{"compound": "a free-standing (101) film of 6 cation layers cut from polar orthorhombic (Pca21) ZrO2", "system": "polar axis c, 1×2 cell, with 1 × (O²⁻ added on the positive face and O²⁻ taken off on the negative face) per 74 Å² cell", "method": "r2SCAN+rVV10", "remark": "not checked against measurements", "surface stress along the cell's 5.06 Å edge (positive if tensile) [N/m]": -1.69, "magnitude of the shear surface stress along the cell's 5.06 Å edge [N/m]": 0.19}